Calculated properties

Within r²SCAN, the (011) PbSn₂ surface (C2/m) is found to have a vacuum work function of 3.89 eV.
Within r²SCAN, Sr2ScCrAsO3 (P4/nmm) is found to have an incompressibility of 89 GPa.